Computed values

We ran PBEsol on rescaled r2SCAN geometries on the V_Ti–Cl complex in tetragonal Ti2CN (I41/amd) (Cl surrounded by 5 Ti, 4 C and 5 N, host C sublattice locally displaced) (remark: not checked against measurements; the lowest interstitial has a host atom off its site, which may take a high barrier to reach; in the undisturbed crystal it would dissolve less, bind to vacancies much more strongly and perhaps move faster; the small cell strains the interstitial, raising its energy) and found that its binding energy of interstitial Cl to the vacancy (positive if they attract, without zero-point energy) is 5.77 eV and its binding energy of interstitial Cl to the vacancy (positive if they attract, with zero-point energy from r2SCAN) is 5.78 eV.

We ran r2SCAN+rVV10 on rescaled r2SCAN geometries on Cl trapped at a vacancy of Ti in TiB2 (P6/mmm) (Cl next to 6 B and 2 Ti) (remark: not checked against measurements) and found that its binding energy of interstitial Cl to the vacancy (positive if they attract, without zero-point energy) is 6.86 eV and its binding energy of interstitial Cl to the vacancy (positive if they attract, with zero-point energy from r2SCAN) is 6.91 eV.

We ran r2SCAN+rVV10 on rescaled r2SCAN geometries on Cl trapped at a vacancy of Ti in TiAlN2 (I41/amd) (Cl next to 6 N and 3 Ti and 1 Al, one Al atom moved from its own site to a site of Ti) (remark: not checked against measurements; the small cell strains the interstitial, raising its energy; the lone vacancy reconstructs, with one Al atom moved from its own site to a site of Ti) and found that its binding energy of interstitial Cl to the vacancy (positive if they attract, without zero-point energy) is 1.82 eV and its binding energy of interstitial Cl to the vacancy (positive if they attract, with zero-point energy from r2SCAN) is 1.82 eV.